Within r²SCAN+rVV10, Ba₂PdGeO₆ (Fm-3m) is found to have a density of 7.30 g cm⁻³, a formation energy ΔE_cp relative to the most competing phases of 137 meV/atom, a cohesive energy of the solid of 5.00 eV atom⁻¹ and a D(E_F) of 0.40 per eV per atom.